## intermetallic RbAuZn [P-3m1, trigonal]
DFT (r2SCAN) results
density: 6.15 g/cm³
energy above competing phases: 30 meV/atom
cohesive energy: 2.11 eV/atom
states at Fermi level: 0.27 per eV per atom

## Bi4Y2Nd4Sr2O6Te [I4mm, tetragonal]
DFT (r2SCAN) results
remark: 4f moments left out
net magnetic moment: 0.00 μB per atom

## Cs6Cd6Te11 (cesium cadmium telluride) [P1, triclinic], gap: HSE06, wavelength: 589, thickness: 500
r2SCAN+rVV10 with independent particles and HSE06's gap, at long wavelengths results
long-wave birefringence by independent particles: 0.247

## CaMo2O7 (calcium molybdenum oxide) [P2_1, monoclinic], (100) face
DFT (r2SCAN) results
surface energy: 0.15 J/m²

## intermetallic Ni5CuZn3 [I4mm, tetragonal]
DFT (r2SCAN) results
remark: the magnetic order is undecided
largest atomic moment: 0.34 μB
magnetisation: 0.04 T
size of the spin polarisation at Fermi level: 14 %
lead of parallel spins over the best other order: 1 meV per magnetic atom

## Y3Sr2N3H4 [I4/mmm, tetragonal]
DFT (r2SCAN) results
formation energy: -1.22 eV per atom

## Li2LaScHg2Sb4 [P-3m1]
DFT (r2SCAN) results
bulk modulus: 51 GPa

## LaTiAsO6 [P6322]
r2SCAN+U, at 300 K with vibrations results
volume at 300 K with vibrations by r2SCAN+U: 12.76 Å³ per atom

## Ga6Se5S4(001) surface [Pmmn, orthorhombic]
r2SCAN+rVV10 results
ionization potential: 5.25 eV

## Sr4SiBi4 [P-43n, cubic]
r2SCAN+rVV10 results
formation energy: -0.85 eV per atom

## intermetallic Ta3WOs [I4mm, tetragonal]
DFT (r2SCAN) results
volume: 16.6 Å³ per atom

## intermetallic TaVMn2 [Fm-3m, cubic]
DFT (r2SCAN) results
density: 10.98 g/cm³
energy above competing phases: 91 meV/atom
cohesive energy: 4.86 eV/atom
states at Fermi level: 0.27 per eV per atom

## MgCu4P2 (magnesium copper phosphide) [R-3m, rhombohedral]
DFT (r2SCAN) results
formation energy: -0.21 eV per atom

## oxovanadium(IV) sulfate (VO(SO4)) [C2, monoclinic]
r2SCAN+U results
formation energy: -1.91 eV per atom
expt.: VO(SO4) (phase not stated): formation enthalpy = -312.5 kcal/mol (298 K)

## intermetallic Li2InAl(100) surface [Pmma, orthorhombic]
DFT (r2SCAN) results
work function: 4.05 eV

## Hf4Ru7As6 (hafnium ruthenium arsenide) [Im-3m, cubic], gap: HSE06, wavelength: 365, period: 100, width: 30, height: 150
Meep, on PBEsol results
wire-grid extinction ratio at 365 nm: 42.6 dB
wire-grid transmittance at 365 nm: 63 %

## SnSi4Se6S4 [I-4, tetragonal]
hybrid DFT (HSE06) results
formation energy: -0.58 eV per atom

## MoN2H2 [P6_3/mmc, hexagonal]
MPB, on r2SCAN+rVV10 with the gap of HSE06 results
least pitch of two waveguides at 1550 nm: 1088 nm

## LaAgTe2 (lanthanum silver telluride) [P2_1/c, monoclinic]
hybrid DFT (HSE06) results
net magnetic moment: 0.00 μB per atom

## GaAl4Sb5 (gallium aluminum antimonide) [I-4, tetragonal]
DFT (r2SCAN) results
formation energy: -0.26 eV per atom

## Pd6ThO8 (palladium thorium oxide) [Fm-3m, cubic], (311) face
DFT (r2SCAN) results
remark: may be polar
surface energy: 1.46 J/m²

## La4Hf3O12 (lanthanum hafnium oxide) [R-3, rhombohedral]
hybrid DFT (HSE06) results
calculated least direct gap: 5.92 eV

## CaCu2SnGeTe4 [P1], (101) surface
r2SCAN+rVV10 results
surface energy: 0.42 J/m²

## CrTaO4 [P2/c]
r2SCAN+U results
largest atomic moment: 2.44 μB
magnetisation: 0.00 T
lead of parallel spins over the best other order: -2 meV per magnetic atom